* cubic LiSn15Te16 [Im-3m, #229], non-spin-polarized: r2SCAN+rVV10 ρ 6.38 g/cm3, E_coh 3.25 eV atom⁻¹, total DOS at the Fermi energy 0.235 per eV per atom
* orthorhombic AgCd2InS4 [Pmn21, #31]: G₀W₀@r2SCAN (with r2SCAN's spin-orbit coupling added) calculated energy of the minimum direct gap above E_g in G₀W₀ with SO coupling 0.00 eV
* trigonal F6KZn2 [P-31m, #162]: DFT-r2SCAN relative area of the {0001} form in the equilibrium morphology 3.7 %
* orthorhombic AlAsSZn [Pmn21, #31]: r2SCAN+rVV10 V/N 21.0 Å³/atom
* trigonal palladium(II) hexafluoropalladate(IV) (PdF3) [P321, #150]: DFT-r2SCAN compression modulus 26 GPa
* YZrCo7 [R-3m], (01-12) surface: DFT-r2SCAN specific surface energy 2.10 J/m^2
* SnSb2Te4 [R-3m], neutral Te vacancy, Te-rich: r2SCAN+rVV10 E_form 1.69 eV
* orthorhombic Al3Y2Zn5 [Ibam, #72]: DFT-r2SCAN magnetic moment per atom 0.00 μB/atom
* orthorhombic AlCu2GaMg28O32 [Cmmm, #65]: DFT-r2SCAN optical dielectric constant calculated with r2SCAN 3.27
* orthorhombic Ni3O4 [Cmmm, #65]: r2SCAN+U+rVV10 enthalpy of formation -1.04 eV atom⁻¹
* rhombohedral Ag2O6TeZr [R3, #146]: DFT-HSE06 calculated E_g (direct) 2.66 eV, calculated E_g (with SOC) 2.56 eV, ρ 6.20 g/cm3, energy above the convex hull of competing phases 28 meV atom⁻¹
* cassiterite (tin(IV) oxide), start: r²SCAN: GW (G₀W₀@r2SCAN) calculated bandgap energy 3.48 eV; vs experiment: band gap = 3.7 eV (n-type)
* orthorhombic Bi3F5O2 [Pnma, #62]: DFT-r2SCAN magnetic moment per atom 0.00 μB/atom
* Hf6FeGa2 [P-62m], (10-10) surface: DFT-r2SCAN WF 3.91 eV
* orthorhombic BiMg2O4 [P2221, #17]: DFT-r2SCAN enthalpy of formation -2.08 eV atom⁻¹
* rhombohedral AlMo3Nb3Sn [R3, #146]: DFT-r2SCAN (remark: 39% if the elements aren't told apart) area fraction of the dominant facet family in the Wulff shape 17 %